DFT results

AlN(0001) with 3/4 ML of F (1 ML = one per top-layer Al atom), surface Al atom (bonded to 3 N, and to Cl of the adsorbate; 1.8 Å below the adsorbate-free surface's top heavy atom) beside intact adsorbed SiMe3Cl, areal coverage of 1.00 per square nanometer | r²SCAN ΔSCF on r²SCAN+rVV10 geometries (remark: its lab check passed, but had no case like this; the slab has an unscreened polarization field; at best metastable, as a reacted form is lower; a bond of the surface opens) | relaxation contribution to the Al 2p3/2 chemical shift with respect to the substrate peak 0.08 eV